Simulation summary

monoclinic Fr₅BrClI₃ (space group Cm) by DFT (PBEsol) => formation energy referenced to the C2/m phases of Fr₅Br₂I₃ and Fr₅Cl₂I₃ 0.282 meV atom⁻¹